DFT results

PBEsol ΔSCF on r2SCAN+rVV10 geometries predicts that an O atom (in OS; bonded to S, and to Si of the surface) of reacted SOCl2 (split into OS (on Ni and Si) and 2 × Cl (on Si)) on bare NiSi (010) substrate (Pnma axes, b < a, c) (adsorbed at an areal density of 0.89/nm²) (remark: not checked against measurements; the thin slab distorts; the surface is metastable, as it has a lower form; other products may be lower) has an O 1s CLS vs. S-bonded O in gas-phase SOCl$_2$ (WF of the adsorbate-free surface added) of -3.41 eV.
ωB97M-V//ωB97X-D3(BJ) predicts that the gas-phase EI fragmentation SiCl$_2$ + e⁻ → [SiCl]⁺ + Cl + 2e⁻ (remark: not checked against measurements) has a thermochemical reaction threshold ΔE(0 K) of 11.66 eV.